According to transition-state theory on optB88-vdW//r²SCAN+rVV10, the reaction Hf(NMe2)4 → Hf(NMe2)3* + NMe2* (Hf(NMe2)4 = tetrakis(dimethylamido)hafnium) at a full inhibitor layer of diethyl sulfide (bound by Et2S → C2H5S* + C2H5*; 2.5 per nm²) on clean (0001) facet of Ru (lateral cell area 1.57 nm², under 10 Pa of gas) (remark: not checked against measurements; an unconfirmed saddle; the inhibitors move aside, over an unknown barrier; with estimated vibrations) has a lg(k/s⁻¹) for the reaction starting from the adsorbed state, 250 °C of -5.0.
At the transition-state theory on HSE06-D3(BJ)//r²SCAN+rVV10 level, the reaction O-H* + RuO4 → O-RuO3(OH)* on a-Al2O3 (7.2 OH/nm²) (lateral cell area 1.11 nm², under 10 Pa of gas) (remark: r2SCAN+rVV10 missed its lab check on sticking probabilities; includes a surface proton's move; one patch of a glass that a learned potential made; other bonds change too; the slab has a lower form; with estimated vibrations) shows a lg(k/s⁻¹) for the reaction starting from the adsorbed state, 250 °C of -1.1.